DFT results

Q: What does r2SCAN + T-matrix and Boltzmann transport give for Gd on Zn's site in ZnInGaO4 in R3m (ordered model, charge +1, no free-carrier scattering, 1e20 defects/cm³) (remark: this method missed its lab check on dopants that give free carriers; the defect's scattering is probably a little low; the real, disordered material conducts heat much less well)?
A: The mean phonon-defect scattering rate from the force-constant change alone (0.5 THz) is 0.096 ns⁻¹, the mean phonon-defect scattering rate from the force-constant change alone (1 THz) is 1.6 ns⁻¹, the mean phonon-defect scattering rate from the force-constant change alone (1.5 THz) is 15 ns⁻¹, the mean phonon-defect scattering rate from the force-constant change alone (2 THz) is 21 ns⁻¹, the mean phonon-defect scattering rate from the force-constant change alone (3 THz) is 61 ns⁻¹ and the mean phonon-defect scattering rate from the force-constant change alone (4 THz) is 22 ns⁻¹.